Simulation summary

Y2NBi (space group #129) | PET-MAD-S 1.6 (machine-learned potential) (remark: without LO-TO splitting) | highest-frequency Γ mode without LO–TO splitting 502 1/cm
Al2Ga2S5Se (space group C2) | DFT (PBEsol) (remark: without LO-TO splitting) | highest-frequency Γ mode without LO–TO splitting 395 1/cm
C14H14N4O6 (space group #2) | rVV10 (remark: without LO-TO splitting) | highest-frequency Γ mode without LO–TO splitting 3319 1/cm
Hg4LaZn (space group Pmma) | PET-OMAD-S (machine-learned potential) (remark: without LO-TO splitting) | highest-frequency Γ mode without LO–TO splitting 158 1/cm
Cr4AgZnO8 (space group #216) | DFT (PBEsol) (remark: without LO-TO splitting) | highest-frequency Γ mode without LO–TO splitting 684 1/cm
PbMn2S6 (space group P-31m) | SevenNet-l3i5 (machine-learned potential) (remark: not the ground state; doubtful: it relaxed to a cell whose proportions differ from the given one's by over 8%; without LO-TO splitting) | highest-frequency Γ mode without LO–TO splitting 402 1/cm
Ba2CoCuN (space group #123) | PET-OMat-S (machine-learned potential) (remark: without LO-TO splitting) | highest-frequency Γ mode without LO–TO splitting 744 1/cm
Pt4AuNi5 (space group P4/mmm) | DFT-LDA (remark: doubtful; without LO-TO splitting) | highest-frequency Γ mode without LO–TO splitting 259 1/cm
Co4PtAl3 (space group #99) | PET-OMat-S (machine-learned potential) (remark: without LO-TO splitting) | highest-frequency Γ mode without LO–TO splitting 398 1/cm
Hf2BiSb3 (space group Fmm2) | MACE-MPA-0 (machine-learned potential) (remark: without LO-TO splitting) | highest-frequency Γ mode without LO–TO splitting 158 1/cm
Bi4Sn3O12 (space group #139) | MACE-MPA-0+D3(BJ) (machine-learned potential) (remark: without LO-TO splitting) | highest-frequency Γ mode without LO–TO splitting 857 1/cm
HfSnS4 (space group #115) | PET-OMat-S (machine-learned potential) (remark: without LO-TO splitting) | highest-frequency Γ mode without LO–TO splitting 320 1/cm
PtPd5 (space group #12) | MACE-MPA-0 (machine-learned potential) (remark: without LO-TO splitting) | highest-frequency Γ mode without LO–TO splitting 207 1/cm
MgRh6Pd (space group #12) | PET-OMat-S (machine-learned potential) (remark: without LO-TO splitting) | highest-frequency Γ mode without LO–TO splitting 312 1/cm
NaAg3HfS4 (space group #215) | MACE-MPA-0 (machine-learned potential) (remark: without LO-TO splitting) | highest-frequency Γ mode without LO–TO splitting 356 1/cm
LaAlS3 (space group #167) | MACE-MPA-0+D3(BJ) (machine-learned potential) (remark: without LO-TO splitting) | highest-frequency Γ mode without LO–TO splitting 382 1/cm
TaNi4 (space group R-3m) | PET-OMat-S (machine-learned potential) (remark: without LO-TO splitting) | highest-frequency Γ mode without LO–TO splitting 276 1/cm
ordered Pt2CdIn0.5Ga0.5 (space group #123) | PET-MAD-S 1.6 (machine-learned potential) (remark: without LO-TO splitting) | highest-frequency Γ mode without LO–TO splitting 203 1/cm
C12H16NiO2S8 (space group P-1), at 4 GPa | PET-MAD-S 1.6+D3(BJ) (machine-learned potential) (remark: without LO-TO splitting) | highest-frequency Γ mode without LO–TO splitting 3149 1/cm
ordered Al0.6Ga0.4N (space group #119) | DFT (PBEsol) (remark: without LO-TO splitting) | highest-frequency Γ mode without LO–TO splitting 808 1/cm
Hf5Pd2 (space group #139) | PET-OMat-S (machine-learned potential) (remark: without LO-TO splitting) | highest-frequency Γ mode without LO–TO splitting 156 1/cm
KMg4PAs2 (space group #123) | r2SCAN meta-GGA (remark: without LO-TO splitting) | highest-frequency Γ mode without LO–TO splitting 328 1/cm
C7H8O2Te (space group #2), pressurized to 4 GPa | MACE-MPA-0+D3(BJ) (machine-learned potential) (remark: without LO-TO splitting) | highest-frequency Γ mode without LO–TO splitting 3165 1/cm
TaNb2WSe8 (space group #25) | rVV10 (remark: without LO-TO splitting) | highest-frequency Γ mode without LO–TO splitting 281 1/cm
Sr5Bi2OTe (space group #123) | DFT (PBEsol) (remark: without LO-TO splitting) | highest-frequency Γ mode without LO–TO splitting 306 1/cm
TaVGe (space group #139) | SevenNet-l3i5 (machine-learned potential) (remark: without LO-TO splitting) | highest-frequency Γ mode without LO–TO splitting 317 1/cm
half-Heusler HfNiSn (space group #216) | DFT (PBEsol) (remark: without LO-TO splitting) | highest-frequency Γ mode without LO–TO splitting 230 1/cm
La6In3PSe2 (space group #12) | DFT (PBEsol) (remark: without LO-TO splitting) | highest-frequency Γ mode without LO–TO splitting 308 1/cm
CdZn5S5Se (space group P3m1) | Stillinger-Weber (force field) (remark: without LO-TO splitting) | highest-frequency Γ mode without LO–TO splitting 460 1/cm
Cs2UO4 (space group #139) | r2SCAN+D3(BJ) (remark: without LO-TO splitting) | highest-frequency Γ mode without LO–TO splitting 670 1/cm
BaLaFe4O7 (space group #82) | SevenNet-l3i5 (machine-learned potential) (remark: without LO-TO splitting) | highest-frequency Γ mode without LO–TO splitting 509 1/cm
BaCoRh4P2 (space group #71) | DFT (PBEsol) (remark: without LO-TO splitting) | highest-frequency Γ mode without LO–TO splitting 432 1/cm